Calculations on TaVCN (R3m) with DFT-PBEsol yield an enthalpy of formation of -0.89 eV atom⁻¹.
With PBE+D3(BJ), we obtain for AlCuNBr (R3m) an enthalpy of formation of 0.05 eV atom⁻¹.
With r2SCAN+D3(BJ), we obtain for Ga$_{3}$PAsSb (Cm) (remark: doubtful: it includes the strain energy of another functional's geometry) an enthalpy of formation of -0.36 eV atom⁻¹.
Calculations on silver zinc tin sulfide (Pmn2$_{1}$) with DFT-r2SCAN yield an enthalpy of formation of -0.51 eV atom⁻¹.
Calculations on HfSiGe$_{2}$ (P$\bar{4}$m2) with DFT-PBE yield an enthalpy of formation of 0.38 eV atom⁻¹.
Calculations on VTiPb$_{2}$O$_{6}$ (P4/mmm) with WC yield an enthalpy of formation of -2.27 eV atom⁻¹.
With optB88-vdW, we obtain for Li6S2HBr (C2) (remark: doubtful: it includes the strain energy of another functional's geometry) an enthalpy of formation of -1.26 eV atom⁻¹.
With DFT-r2SCAN, we obtain for ReW$_{3}$O$_{12}$ (Im$\bar{3}$m) (remark: doubtful: it includes the strain energy of another functional's geometry) an enthalpy of formation of -2.07 eV atom⁻¹.
Calculations on SbGaNAs (R3m) with LAK (remark: doubtful: it includes the strain energy of another functional's geometry) yield an enthalpy of formation of 0.23 eV atom⁻¹.
With PET-OMat-S (machine-learned potential), we obtain for Sn$_{2}$Cr$_{3}$Mo$_{3}$ (R32) an enthalpy of formation of 0.21 eV atom⁻¹.
With MACE-MPA-0 (machine-learned potential), we obtain for InAuAsCl (Pmn2$_{1}$) (remark: doubtful: it includes the strain energy of another functional's geometry) an enthalpy of formation of -0.20 eV atom⁻¹.
With vdW-DF-cx, we obtain for Ir$_{3}$TiSi$_{3}$Ge (Pm) an enthalpy of formation of -0.55 eV atom⁻¹.
Calculations on NbHf2MoC4 (Cmm2) with DFT (LDA) yield an enthalpy of formation of -0.20 eV atom⁻¹.
With DFT-PBEsol, we obtain for Al$_{2}$ScAs$_{3}$ (P$\bar{6}$m2) an enthalpy of formation of -0.58 eV atom⁻¹.
Measurements on WSi2 (C11 tetragonal, I4/mmm) find a formation enthalpy of -22 kcal/mol. Calculations on WSi2 (Fm-3m) with MACE-MPA-0 (machine-learned potential) yield an enthalpy of formation of 0.51 eV atom⁻¹.
Calculations on HfTaN (P31m) with DFT (LDA) (remark: doubtful: it includes the strain energy of another functional's geometry) yield an enthalpy of formation of -1.53 eV atom⁻¹.
Calculations on Ti$_{3}$NbC$_{2}$Si$_{2}$ (Pmm2) with DFT-PBE (remark: doubtful: it includes the strain energy of another functional's geometry) yield an enthalpy of formation of -0.28 eV atom⁻¹.
With PET-MAD-S 1.6 (machine-learned potential), we obtain for WGeSi (I4mm) an enthalpy of formation of -0.07 eV atom⁻¹.
With optB88-vdW, we obtain for Mo$_{3}$TiSe$_{3}$Te$_{5}$ (P3m1) (remark: doubtful: it includes the strain energy of another functional's geometry) an enthalpy of formation of -0.43 eV atom⁻¹.
With MACE-MPA-0 (machine-learned potential), we obtain for NiFe$_{7}$ (P$\bar{6}$m2) an enthalpy of formation of 0.11 eV atom⁻¹.
With DFT-PBE, we obtain for ordered PbS$_{0.5}$Se$_{0.5}$ (P4/mmm) (remark: doubtful: it includes the strain energy of another functional's geometry) an enthalpy of formation of -0.54 eV atom⁻¹.
With LAK, we obtain for BaHg2As2 (I4/mmm) (remark: doubtful: it includes the strain energy of another functional's geometry) an enthalpy of formation of -0.15 eV atom⁻¹.
With DFT-PBEsol, we obtain for Ta$_{2}$LiKSe$_{6}$ (R3) an enthalpy of formation of -0.73 eV atom⁻¹.
Calculations on VMnP$_{2}$ (P$\bar{3}$m1) with PET-OMat-S (machine-learned potential) yield an enthalpy of formation of -0.67 eV atom⁻¹.